Computed values

r2SCAN+rVV10 gives CuScTe<sub>2</sub> (space group C2/m, #12) (remark: may be too low, without LO-TO splitting) a maximum phonon wavenumber of 255 cm^-1.